Simulation summary

In3GaTe2Se2 (P3m1), I substituting for Te (next to 3 Ga), 1 in 8
functional: PBE+D3(BJ)
substitution energy: 0.37 eV

BiSbSeTe2 (R3m), Pb substituting for Sb, 1 in 7
functional: r²SCAN+rVV10
remark: doubtful: it includes the strain energy of another functional's geometry
substitution energy: -0.27 eV

ZrTa6C7 (C2/m), P substituting for C (site 4 of 4), 1 in 21
functional: r²SCAN
remark: doubtful: it includes the strain energy of another functional's geometry
substitution energy: 1.58 eV

ordered Ge0.75Si0.25O2 (Pmmm, orthorhombic), antimony replacing germanium (site 3 of 3), 1-in-12 replacement
functional: PBE+D3(BJ)
remark: doubtful: it includes the strain energy of another functional's geometry
substitution energy: 2.92 eV

rock salt YSb (Fm-3m, cubic), strontium replacing yttrium, 1-in-16 replacement
functional: PBE
substitution energy: 0.74 eV

Al1 Bi2 Ga1 O6 (R3, rhombohedral), titanium replacing bismuth (site 1 of 2), 1-in-8 replacement
functional: MACE-MPA-0+D3(BJ) (machine-learned potential)
substitution energy: -3.01 eV

HfTiB4 (P6/mmm), Nb substituting for Ti, 1 in 4
functional: PET-MAD-S 1.6 (machine-learned potential)
substitution energy: 0.78 eV

Hf1 Si1 V1 (P4/nmm, tetragonal), germanium replacing silicon, 1-in-8 replacement
functional: LDA
remark: doubtful: it includes the strain energy of another functional's geometry
substitution energy: 0.27 eV

C6 Ge1 Si5 (P3m1, trigonal), nitrogen replacing carbon (site 5 of 6), 1-in-24 replacement
functional: PET-OMat-S (machine-learned potential)
substitution energy: -1.02 eV

Al3PSb2 (Cm), Hg substituting for Al (next to 2 P and 2 Sb), 1 in 15
functional: PBE+D3(BJ)
remark: doubtful: it includes the strain energy of another functional's geometry
substitution energy: 0.69 eV

Al1 Ga1 In2 N4 (I-4, tetragonal), cadmium replacing gallium, 1-in-4 replacement
functional: MACE-MPA-0 (machine-learned potential)
substitution energy: 2.77 eV

As2 Mg1 Sn1 (R3m, rhombohedral), tellurium replacing arsenic (next to 3 Mg and 1 Sn), 1-in-14 replacement
functional: PW91
remark: doubtful: it includes the strain energy of another functional's geometry
substitution energy: -0.46 eV